DFT results

Formula, Space group, Case, Method, Remark, Result, lab value
Al7AuSr2, "P4mm, No. 99", "neutral Sr interstitial, relative to the pure elements, supercell of 40 atoms", HSE06, doubtful: it includes the strain energy of another functional's geometry, formation energy 3.67 eV, -
LaSnBi2, P4/mmm, "neutral Bi interstitial, 32-atom cell", PBEsol, -, mean density of states in a window of roughly ±0.4 eV centred on EF 0.515 states/eV per atom, -
beta-PbO2, P42/mnm, "Se substituting for O, 1 in 16", MACE-MPA-0 (machine-learned potential), -, ΔE_sub 2.31 eV, -
Co2RhLa6(11-20) surface, "P-31m, No. 162", 13.9 Å thin film, PBEsol, -, mean density of states in a window of roughly ±0.2 eV centred on EF 1.105 states/eV per atom, -
AuRh2Ti3, "P4/mmm, No. 123", "substitutional Nb on the Ti site (next to 8 Rh and 4 Ti), 1-in-12 replacement", PBEsol, -, mean density of states in a window of roughly ±0.4 eV centred on EF 1.154 states/eV per atom; highest spin magnetic moment among all atomic sites 0.000 μ_B; spin polarisation near the Fermi level 4.37 %, -
Pt9Ti2Ge, "P4/mmm, No. 123", -, r2SCAN, -, cell length a 3.920 angstrom; unit cell dimension c 11.82 angstrom, -
TiVGe, Pnma, "(100) surface, 9.9 Å film", r2SCAN, -, computed energy band gap 0.00 eV, -
GeSeTe, "C2, No. 5", -, optPBE-vdW, -, computed widest gap in the density of states around EF 0.333 eV; computed energy of the lowest unoccupied state relative to the highest occupied state 0.333 eV, -
ScY3La2Te6, "P-1, No. 2", "neutral Sc on the Y site (site 1 of 2), simulation box of 36 atoms", v2-sregTM, -, mean density of states in a window of roughly ±0.4 eV centred on EF 0.732 states/eV per atom, -
Ir2Pt, I4/mmm, "(100) surface, 5.5 Å film", HSEsol+SOC, -, mean density of states in a window of roughly ±0.2 eV centred on EF 0.910 states/eV per atom, -
CuCoPd2Ti8, "C2/m, No. 12", -, OFR2, -, mean density of states in a window of roughly ±0.4 eV centred on EF 0.820 states/eV per atom, -
CuZr4C2N(11-20) surface, "R-3m, No. 166", 6.6 Å thin film, HSE06, -, mean density of states in a window of roughly ±0.2 eV centred on EF 0.355 states/eV per atom, -
In6NP3As2, "Pm, No. 6", "substitutional Pb on the In site (site 2 of 6), 1-in-12 replacement", r2SCAN, -, cell length a 7.174 angstrom; length of lattice vector b 4.141 angstrom; unit cell dimension c 10.09 angstrom; mean distance between the dopant and its 4 nearest neighbours 2.668 angstrom; relative change in volume per atom 1.522 %, -
RhLaGe, -, "(11-20)-oriented film, around 8 Å in thickness, indices relative to the ordered structure's axes", PBEsol, -, mean density of states in a window of roughly ±0.2 eV centred on EF 0.724 states/eV per atom, -
Cu2Te, Cmcm, -, LDA, doubtful: it includes the strain energy of another functional's geometry, formation enthalpy 0.17 eV atom⁻¹, "Cu2Te (phase not stated): formation enthalpy -10 kcal/mol, or -0.145 eV/atom (298 K)"
ordered Hf3.5Ti0.5Mo3, "Pm, No. 6", -, r2SCAN, -, volume per atom 18.5 A^3/atom, -